DFT results

[r2SCAN+D4] TiNbTe4 (C2/m), no spin: formation energy = -0.7 eV per atom
[r2SCAN+rVV10] EuMg3(BF4)8 (P-1): volume = 11 Å³ per atom